First-principles data

| Crystal | Symmetry | Theory | Calculated bandgap energy [eV] |
|---|---|---|---|
| Ta₂WVC₄ | Pmm2 | HISS | 0.00 |